Computed values

In$_7$P$_4$As$_3$ [Cm], neutral indium vacancy (site 1 of 7), 42-atom cell, μ$_i$ = μ$_i$(pure element) by PBEsol (remark: doubtful) → E$_{form}$ 3.74 eV